Q: What does HSE06 give for Cs2ICl (R-3m)?
A: The theoretical E$_{g}$^dir is 5.47 eV.

Task: estimate the r2SCAN result for Sr2Ir3Ge (R-3m).
Answer: magnetic moment 0.00 μ_B/atom